## Al3Ru2Cd [P4/mmm, tetragonal]
DFT-PBEsol results
volume: 14.8 Å³/atom

## SnPtScLi [F-43m, cubic]
DFT-PBEsol results
volume: 16.7 Å³/atom

## AgPdZn3 [C2/c, monoclinic]
hybrid DFT (HSE06) results
density of states within about 0.2 eV of the Fermi level: 0.238 states/eV per atom

## Na6OTe2 [Fm-3m, cubic]
SevenNet-l3i5 (machine-learned potential) results
bulk modulus: 21 GPa

## SnGaZn [Fmmm, orthorhombic]
PET-OMat-S (machine-learned potential) results
remark: doubtful: it relaxed to a cell whose proportions differ from the given one's by over 8%
shear modulus (Hill average): 7.30 GPa
Young's modulus (Hill average): 20.95 GPa
Poisson's ratio (Hill average): 0.434
longitudinal speed of sound in a polycrystal: 3.084 km/s
transverse speed of sound in a polycrystal: 1.051 km/s
elastic Debye temperature: 128.5 K

## ordered BaSrTiTe3.5Se0.5 [P1, triclinic]
DFT-PBEsol results
longest distance from Te to its first shell of neighbours: 2.597 Å

## AgLaSb [P63/mmc, hexagonal]
hybrid DFT (HSE06) results
volume: 26.5 Å³/atom

## Cu7P [Fm-3m]
GFN1-xTB (tight binding) results
bulk modulus: 91 GPa

## Co4NiTi [F-43m, cubic], on the lattice of TiIrCo4
DFT (r2SCAN) results
remark: doubtful
magnetic moment: 1.06 μB/atom

## Zn6Se2Te3S [P1, triclinic]
SevenNet-0+D3(BJ) (machine-learned potential) results
shear modulus (Hill average): 15.49 GPa
Young's modulus (Hill average): 42.72 GPa
highest zone-centre vibration of the computed cell: 243.3 cm⁻¹
energy of mixing from Zn3SeTe2 and Zn3SeS2 in the Cc structure: 18.85 meV/atom
Poisson's ratio (Hill average): 0.379
longitudinal speed of sound in a polycrystal: 3.838 km/s

## Li2SrSiO4 (lithium strontium orthosilicate) [I-42m, tetragonal]
hybrid DFT (HSE06) results
formation energy: -2.76 eV/atom

## MoPtAl2 [P4/mmm], -3% biaxial strain in the (001) plane
hybrid DFT (HSE06) results
lowest optical phonon at the zone centre (negative if imaginary): 87.23 cm⁻¹